First-principles data

When an ordered monolayer of the phosphonic acid C7H9O3P (R-PO(OH)2 → RPO3H* + ½ H2, R = benzyl) on uncoated NiAl(110) substrate is calculated with BEEF-vdW on rev-vdW-DF2 geometries (remark: not checked against measurements; a small difference, which magnifies errors), the reaction energy per additional molecule as coverage goes from 3.46 to 4.33 nm⁻² (negative if favourable) is -1.5 eV. We ran rev-vdW-DF2 on an ordered monolayer of the carboxylic acid C11H5F17O2 (R-COOH → RCOO* + ½ H2, R = 1H,1H,2H,2H-perfluorodecyl) on bare Ir(111) (remark: not checked against measurements; a thicker slab probably binds a little more strongly; a small difference, which magnifies errors) and found that its reaction energy per additional molecule as coverage goes from 2.24 to 2.62 nm⁻² (negative if favourable) is -2.0 eV and its reaction energy per additional molecule as coverage goes from 2.62 to 3.14 nm⁻² (negative if favourable) is -1.4 eV. We ran optB88-vdW on rev-vdW-DF2 geometries on an ordered monolayer of the alkyne C6H10 (R-C≡CH → RCC* + ½ H2, R = butyl) on bare RuAl(110) (remark: not checked against measurements; r2SCAN+rVV10's magnetism here may be an artefact; a small difference, which magnifies errors) and found that its reaction energy per additional molecule as coverage goes from 3.19 to 3.99 nm⁻² (negative if favourable) is -3.0 eV and its reaction energy per additional molecule as coverage goes from 3.99 to 5.32 nm⁻² (negative if favourable) is -1.8 eV. We ran optB88-vdW on rev-vdW-DF2 geometries on an ordered monolayer of the alcohol C12H26O (R-OH → RO* + H*, R = dodecyl, H* on a surface anion) on bare (1-102)-oriented α-Al₂O₃ substrate (remark: not checked against measurements; a small difference, which magnifies errors) and found that its reaction energy per additional molecule as coverage goes from 2.74 to 4.11 nm⁻² (negative if favourable) is -3.6 eV. When an ordered monolayer of the silanetriol C6H8O3Si (O-H* + R-Si(OH)3 → O-Si(OH)2R* + H2O, R = phenyl) on hydroxylated rutile SnO2(110), with 4.7 terminal OH and 4.7 bridging OH per nm² is calculated with rev-vdW-DF2 (remark: not checked against measurements; sensitive to the slab's thickness; the silanes aren't cross-linked; a small difference, which magnifies errors; at one density or more, includes a rearrangement of the surface), the reaction energy per additional molecule as coverage goes from 3.11 to 4.66 nm⁻² (negative if favourable) is 0.2 eV. We ran rev-vdW-DF2 on an ordered monolayer of the carboxylic acid C8H8O2 (R-COOH → RCOO* + ½ H2, R = benzyl) on bare TiN(100) (remark: not checked against measurements; a small difference, which magnifies errors) and found that its reaction energy per additional molecule as coverage goes from 3.20 to 3.74 nm⁻² (negative if favourable) is -2.3 eV and its reaction energy per additional molecule as coverage goes from 3.74 to 4.48 nm⁻² (negative if favourable) is -2.8 eV. When an ordered monolayer of C6H6O (R-OH → RO* + ½ H2, R = phenyl) on bare Al(111) surface is calculated with BEEF-vdW on rev-vdW-DF2 geometries (remark: not checked against measurements; a thicker slab binds a little more weakly; a small difference, which magnifies errors), the reaction energy per additional molecule as coverage goes from 3.63 to 4.15 nm⁻² (negative if favourable) is -1.4 eV and the reaction energy per additional molecule as coverage goes from 4.15 to 4.84 nm⁻² (negative if favourable) is -1.1 eV. We ran optB88-vdW on rev-vdW-DF2 geometries on an ordered monolayer of the amine C6H7N (R-NH2 → RNH2*, R = phenyl) on bare Mo(110) surface (remark: not checked against measurements; a small difference, which magnifies errors) and found that its reaction energy per additional molecule as coverage goes from 4.09 to 4.77 nm⁻² (negative if favourable) is -0.5 eV. When an ordered monolayer of the carboxylic acid C11H5F17O2 (R-COOH → RCOO* + ½ H2, R = 1H,1H,2H,2H-perfluorodecyl) on bare Ni(111) is calculated with r²SCAN+rVV10 on rev-vdW-DF2 geometries (remark: not checked against measurements; a small difference, which magnifies errors), the reaction energy per additional molecule as coverage goes from 2.40 to 2.75 nm⁻² (negative if favourable) is -0.7 eV and the reaction energy per additional molecule as coverage goes from 2.75 to 3.21 nm⁻² (negative if favourable) is -3.0 eV. We ran optB88-vdW on rev-vdW-DF2 geometries on an ordered monolayer of the carboxylic acid C13H10O2 (R-COOH → RCOO* + H*, R = biphenyl-4-yl, H* on a surface anion) on bare rutile TiO2(110) (remark: not checked against measurements; sensitive to the slab's thickness; a small difference, which magnifies errors) and found that its reaction energy per additional molecule as coverage goes from 2.61 to 3.49 nm⁻² (negative if favourable) is -2.3 eV. When an ordered monolayer of the sulfonic acid C6H6O3S (R-SO3H → RSO3* + H*, R = phenyl, H* on a surface anion) on clean rutile GeO₂(110) is calculated with r²SCAN+rVV10 on rev-vdW-DF2 geometries (remark: not checked against measurements; sensitive to the slab's thickness; a small difference, which magnifies errors; at one density or more, not every molecule is bonded to the surface; at one density or more, protons moved, so the layer isn't quite the equation's product), the reaction energy per additional molecule as coverage goes from 3.74 to 4.20 nm⁻² (negative if favourable) is 0.8 eV. We ran rev-vdW-DF2 on an ordered monolayer of the phosphonic acid C18H39O3P (R-PO(OH)2 → RPO3* + H2, R = octadecyl) on bare Co(0001) surface (remark: not checked against measurements; a small difference, which magnifies errors) and found that its reaction energy per additional molecule as coverage goes from 3.17 to 3.81 nm⁻² (negative if favourable) is -0.7 eV and its reaction energy per additional molecule as coverage goes from 3.81 to 4.76 nm⁻² (negative if favourable) is -5.0 eV. When an ordered monolayer of the aminosilane C10H17NSi (O-H* + R-SiMe2(NMe2) → O-SiMe2R* + HNMe2, R = phenyl) on Si(111), with one OH on each top Si atom is calculated with BEEF-vdW on rev-vdW-DF2 geometries (remark: not checked against measurements; a small difference, which magnifies errors), the reaction energy per additional molecule as coverage goes from 2.23 to 2.61 nm⁻² (negative if favourable) is 0.4 eV. When an ordered monolayer of the amine C10H6F17N (R-NH2 → RNH2*, R = 1H,1H,2H,2H-perfluorodecyl) on bare Au(111) surface is calculated with BEEF-vdW on rev-vdW-DF2 geometries (remark: not checked against measurements; without the herringbone reconstruction; a small difference, which magnifies errors), the reaction energy per additional molecule as coverage goes from 2.29 to 2.75 nm⁻² (negative if favourable) is -0.7 eV and the reaction energy per additional molecule as coverage goes from 2.75 to 3.43 nm⁻² (negative if favourable) is -1.1 eV. We ran BEEF-vdW on rev-vdW-DF2 geometries on an ordered monolayer of the carboxylic acid C12H25NO2 (R-COOH → RCOO* + ½ H2, R = 11-aminoundecyl) on bare Ru(0001) surface (remark: not checked against measurements; a small difference, which magnifies errors) and found that its reaction energy per additional molecule as coverage goes from 3.97 to 4.54 nm⁻² (negative if favourable) is -0.8 eV and its reaction energy per additional molecule as coverage goes from 4.54 to 5.29 nm⁻² (negative if favourable) is -2.9 eV. We ran BEEF-vdW on rev-vdW-DF2 geometries on an ordered monolayer of the alcohol C18H38O (R-OH → RO* + H*, R = octadecyl, H* on a surface anion) on adsorbate-free β-phase Ga₂O₃(010) (remark: not checked against measurements; the uncoated surface has a lower, rebuilt form; a small difference, which magnifies errors) and found that its reaction energy per additional molecule as coverage goes from 2.91 to 4.37 nm⁻² (negative if favourable) is -2.0 eV.